Calculated properties

crystal	space group	functional	wavelength of the dip in R(λ) [nm]	R at the reflectance dip [%]
Ba2Sr3InAl5	P-6m2, no. 187	r2SCAN	440	47